Calculated properties

compound; symmetry; case; method; result
Ta3AlB8; P6/mmm, #191; niobium-for-tantalum substitution (NbTa) (site 1 of 2), 1 in 12; HSE12s; electronic DOS in a window of about ±0.4 eV centered on the Fermi energy 0.221 states/eV per atom
CrNbCN; P4/mmm, #123; hydrogen-for-nitrogen substitution (HN), 1 in 8; r²SCAN; "electronic DOS in a window of about ±0.4 eV centered on the Fermi energy 0.332 states/eV per atom; total spin moment per cell 0.001 μB; largest local magnetic moment (spin contribution) 2.691 μB"
Sr2Ca2MgZn3; Fmmm, #69; -; MS-B86bl; electronic DOS in a window of about ±0.4 eV centered on the Fermi energy 0.766 states/eV per atom
Ba2SrFe2PbO9; P-3m1; -; PBEsol+SOC; "electronic DOS in a window of about ±0.4 eV centered on the Fermi energy 0.270 states/eV per atom; largest local magnetic moment (spin contribution) 3.048 μB; largest absolute orbital contribution to an atom's magnetic moment 0.016 μB"